According to HSE06, SrMg2O3 [Immm] has a computed E_g (direct) of 4.98 eV. According to HSE06, LaCuW2O8 (lanthanum copper tungsten oxide) [P-1, triclinic] has a computed E_g (direct) of 2.70 eV. According to HSE06, KMgSb (potassium magnesium antimonide) [P63/mmc, hexagonal] has a computed E_g (direct) of 1.71 eV. According to HSE06, orthorhombic Sr2Si has a computed E_g (direct) of 0.82 eV and a computed electronic band gap E_g with SOC included of 0.82 eV. According to HSE06, PbAc2I2 [R-3m] has a computed E_g (direct) of 0.88 eV. At the HSE06 level, ZnH6C5O4 [P2/c, monoclinic] shows a computed E_g (direct) of 6.85 eV. According to HSE06, Ag(C6H6)(ClO4) [Cmcm, orthorhombic] has a computed E_g (direct) of 4.47 eV and a computed electronic band gap E_g with SOC included of 4.29 eV. According to r2SCANh, Bi3ScO6 (bismuth scandium oxide) [R-3, rhombohedral] has a computed E_g (direct) of 3.64 eV, a computed electronic band gap E_g with SOC included of 3.26 eV, a mass density of 7.95 g/cc and an E_compound − E_competing phases of 67 meV per atom. According to HSE06, Zn3Se2S [Cc] has a computed E_g (direct) of 2.68 eV and a computed electronic band gap E_g with SOC included of 2.58 eV. At the HSE06 level, AgCdGaTe3 [Cm] shows a computed E_g (direct) of 0.71 eV and a computed electronic band gap E_g with SOC included of 0.56 eV. According to HSE06, Ba2PrTaO6 (barium praseodymium tantalum oxide) [R-3, rhombohedral] (remark: 4f levels left out) has a computed E_g (direct) of 5.17 eV and a computed electronic band gap E_g with SOC included of 5.00 eV. According to HSE06, Ag2SrGeS4 [I222, orthorhombic] has a computed E_g (direct) of 1.61 eV. At the HSE06 level, MgHfO3 (magnesium hafnium oxide) [R3c, rhombohedral] shows a computed E_g (direct) of 6.98 eV. According to HSE06, Mg8V5O16 (magnesium vanadium oxide) [P1, triclinic] has a computed E_g (direct) of 1.47 eV. At the HSE06 level, K2Si4O9 [P-1, triclinic] shows a computed E_g (direct) of 6.36 eV. According to HSE06, Li2Ba4Cd3As6 (lithium barium cadmium arsenide) [Cmcm, orthorhombic] has a computed E_g (direct) of 1.03 eV. According to HSE06, Na2CN2 [C2/m, monoclinic] has a computed E_g (direct) of 4.76 eV. According to HSE06, spinel Mn2ZnO4 has a computed E_g (direct) of 3.18 eV, a mass density of 5.25 g/cc and an E_compound − E_competing phases of -23 meV per atom. Measurements on it find a band gap of 1.7 eV (spinel, p-type) and a density of 5.252 g/cm³ (hetaerolite, X-ray density). According to r2SCANh, Bi17Sc6GaO36 [P1] has a computed E_g (direct) of 3.41 eV, a computed electronic band gap E_g with SOC included of 3.06 eV, a mass density of 7.90 g/cc and an E_compound − E_competing phases of 76 meV per atom. At the HSE06 level, La3YSc4O12 (lanthanum yttrium scandium oxide) [Pm, monoclinic] shows a computed E_g (direct) of 5.96 eV, a mass density of 5.60 g/cc and an E_compound − E_competing phases of 16 meV per atom. At the HSE06+D3 level, TaTl3Se2S2 [Fmm2, orthorhombic] shows a computed E_g (direct) of 2.39 eV, a computed electronic band gap E_g with SOC included of 2.01 eV, a mass density of 7.46 g/cc and an E_compound − E_competing phases of 49 meV per atom. According to HSE06, NaCu(CO3)(SO4) [P21] has a computed E_g (direct) of 2.40 eV. At the HSE06+D3 level, SnSCNF [Pnma, orthorhombic] shows a computed E_g (direct) of 3.85 eV, a computed electronic band gap E_g with SOC included of 3.55 eV, a mass density of 3.37 g/cc and an E_compound − E_competing phases of 289 meV per atom. According to HSE06, K2SnS2 (potassium tin sulfide) [P21/c, monoclinic] has a computed E_g (direct) of 1.90 eV.